Calculated properties

VNb2TaC4 [R-3m]; HSE06 hybrid DFT; density of states N(E) averaged over approximately EF ± 0.4 eV: 0.326 states/eV per atom
AlMnCrTi [F4̄3m, No. 216]; DFT (PBEsol); minimum optical phonon frequency ω_min at the Γ point (imaginary modes negative): 219.9 1/cm
SrCaMnSe3 [Cmcm], P substituting for Se (6-fold site), 1 in 18; DFT (PBEsol) (remark: not the ground state); energy of substitution: 1.51 eV
MoTaS₄ [Pmma, No. 51]; rVV10; B0: 55 GPa
Ag₄YMg₆ [P6̄m2, No. 187], neutral vacancy on the Ag sublattice (V_Ag) (9-fold site), 33-atom cell; r2SCAN meta-GGA; average outward breathing displacement of the defect's nearest neighbours: -0.080 Å; largest displacement of a host atom: 0.177 Å
L21 AlCo₂Ti, Pt replacing Co (Pt_Co), 1 in 16; r2SCAN+rVV10; density of states N(E) averaged over approximately EF ± 0.4 eV: 0.322 states/eV per atom; total magnetic moment per cell: 9 Bohr magnetons; highest spin moment of any atom: 1.032 Bohr magnetons
Cu₃Y₂Si [Pmm2, No. 25], Al replacing Si (Al_Si), 1 in 4; r2SCAN+SOC; energy of substitution: 0.59 eV
Ti₇HfC₂N₂ [Pmm2, No. 25]; r2SCAN+SOC; density of states N(E) averaged over approximately EF ± 0.4 eV: 0.529 states/eV per atom
SnGe₃SeTe₃ [Pm, No. 6], neutral Se antisite on the Te site (Se_Te) (site 1 of 3), 32-atom cell; HSE06 hybrid DFT; calculated maximum bandgap in the neighbourhood of the Fermi energy: 0.597 eV; calculated highest occupied to lowest unoccupied eigenvalue gap: 0.597 eV
NaInSe2 [R-3m]; HSE06 hybrid DFT; conduction-band effective mass: 0.34 m0
Ni₈PtCo₂(001) surface [C2/m, No. 12], 16.1 Å film; DFT (PBEsol); net magnetic moment μ: 0.83 μB per atom
ZnPd₂Mg₆(112̄0) surface [P3̄m1, No. 164], 4.6 Å film; HISS; calculated Eg: 0.00 eV
Cu₂NiRh(112̄0) surface [R3̄m, No. 166], 3.9 Å film; PET-OMat-S (machine-learned potential); γ_surf: 2.03 J m-2
AgNCO [P21/m], Pd substituting for Ag, 1 in 8; rVV10; total magnetic moment per cell: 1 Bohr magnetons; highest spin moment of any atom: 0.471 Bohr magnetons
PtUGe(100) surface [Imm2, No. 44], 8.7 Å film; r2SCAN meta-GGA (remark: doubtful: it includes the strain energy of another functional's geometry); γ_surf: 1.50 J m-2
BiCdKCl₆ [P312, No. 149], neutral vacancy on the Cl sublattice (V_Cl), 27-atom cell; HSE06 hybrid DFT; calculated maximum bandgap in the neighbourhood of the Fermi energy: 2.213 eV; calculated highest occupied to lowest unoccupied eigenvalue gap: 1.867 eV; total magnetic moment per cell: 1 Bohr magnetons; highest spin moment of any atom: 0.391 Bohr magnetons